Q: What does PBEsol give for L10 MnRh?
A: The E_f is -0.19 eV/atom.

Task: estimate the r2SCAN+rVV10 result for Ru3As2 in P21/c.
Answer: density 10.26 g/cc, E_compound − E_competing phases 74 meV per atom, cohesive energy 5.45 eV/atom and N(E_F) 0.53 per eV per atom

Q: What does r2SCAN give for W2Fe3Ge in P63/mmc?
A: The magnetocrystalline anisotropy field from self-consistent r2SCAN calculations is -33.9 T, the self-consistent magnetic hardness factor κ at the r2SCAN level is 0.00, the (BH)max upper limit (r2SCAN, self-consistent) is 0 kJ/m³ and the r2SCAN saturation magnetization μ_0M_s is 1.13 T.

Task: estimate the r2SCAN result for the (114) surface of Mn2Fe3Al3 in Immm.
Answer: surface energy γ 1.73 J m-2

Q: What does r2SCAN give for Sc4ZrO2N4 in C2/m?
A: The total magnetic moment per atom is 0.00 μB per atom.

Q: What does r2SCAN+rVV10 give for AgZnBSe3 in P21?
A: The total magnetic moment per atom is 0.00 μB per atom.

Q: What does r2SCAN give for Pa2GeS in R-3m?
A: The total magnetic moment per atom is 0.00 μB per atom.

Q: What does r2SCAN+rVV10 give for BiNbO4 in P21/c?
A: The density is 7.23 g/cc and the cohesive energy is 5.79 eV/atom.
Experiment gives BiNbO4 (phase not stated) a density of 7.297 g/cm³ (from XRD lattice parameters).

Q: What does r2SCAN give for YNi9In2 in P4/mbm?
A: The modulus of elasticity in shear is 69 GPa and the E-modulus is 181 GPa.

Q: What does PBEsol+DMFT at 600 K with a fixed double counting give for Cr6GaGe in Pm-3 (double counting: fixed, bands: pbesol, kelvin: 600)?
A: The magnetic-ion contribution to the states at the poorer edge of the DMFT gap (0 if there is no gap or a wide band sets it) is 0.00 %.

Q: What does r2SCAN+U give for alpha-manganese sulfate?
A: The max. AM spin splitting is 0.06 eV, the average altermagnetic (AM) splitting of opposite-spin bands is 0.011 eV and the energy gain of the most stable altermagnetic configuration over the lowest non-altermagnetic one is 0.7 meV per magnetic atom.

Task: estimate the r2SCAN result for Mg3ScAlN4 in P2/m.
Answer: density 3.18 g/cc, E_compound − E_competing phases 30 meV per atom and cohesive energy 4.87 eV/atom